DFT results

ordered GaTe0.5S0.5 (P-6m2) by PBE+D3(BJ) (remark: doubtful) -> arithmetic mean of the Voigt and Reuss shear moduli 17.41 GPa, Hill-averaged Young's modulus 43.90 GPa, elastic modulus C11 78.58 GPa, elastic modulus C12 32.70 GPa, elastic modulus C13 12.01 GPa, elastic modulus C33 35.19 GPa
Ni2AsI (P-6m2), (11-20) surface, 7.5 Å film by PBE -> workfunction 4.61 eV
PtSeTe (P3m1), (11-20) face, film thickness 3.9 Å by PBE -> conduction band minimum below the vacuum level 4.19 eV
LuBiV2O8 (I-4) by PBE (remark: doubtful) -> m_e* 2.38 mₑ
InGa2As2Sb (P3m1), neutral gallium-on-indium antisite defect, 24-atom supercell by PBE (remark: doubtful) -> density of states N(E) averaged over approximately E_F ± 0.4 eV 0.036 states/eV per atom
Ti, (10-10) film, about 11 Å thick, with Al for the outermost Ti by PBE -> density of states N(E) averaged over approximately E_F ± 0.2 eV 1.121 states/eV per atom
C15b Laves phase CaMgNi4, gold atom occupying a nickel lattice site, 1-in-16 replacement by LDA (remark: doubtful: it includes the strain energy of another functional's geometry) -> substitution energy E_sub -0.55 eV
α-gallium germanium telluride, sheet, 1 monolayer by HSE06 -> theoretical minimum direct energy gap 1.652 eV